DFT results

formula & case & method & remark & result \\
\hline
a 3-atom In cluster on bare wurtzite ZnO(10-10) & lowest heaped or upright form & r2SCAN+rVV10 & - & shortest In-In distance within the cluster 2.97 Å; shortest distance to a surface O atom 2.22 Å; net Bader charge on the cluster 0.76 e; net Hirshfeld spin moment on the cluster 0.8 μB; adhesion energy against the free cluster frozen in this shape (positive if bound) 3.05 eV \\
In_4 cluster on the bare WC(0001) surface with W as the outermost layer & lowest-energy 2D structure, lying flat & r2SCAN+rVV10 & - & shortest In-In distance within the cluster 2.98 Å; shortest distance to a surface W atom 2.80 Å; net Bader charge on the cluster 0.22 e; net Hirshfeld spin moment on the cluster 0.0 μB; adhesion energy against the free cluster frozen in this shape (positive if bound) 9.61 eV \\
In3 cluster on Pt(111) & lowest-energy non-flat-lying structure & r2SCAN+rVV10 & the program warned about an electronic state & shortest In-In distance within the cluster 3.02 Å; shortest distance to a surface Pt atom 2.62 Å; net Bader charge on the cluster 1.37 e; net Hirshfeld spin moment on the cluster 0.0 μB; adhesion energy against the free cluster frozen in this shape (positive if bound) 7.43 eV \\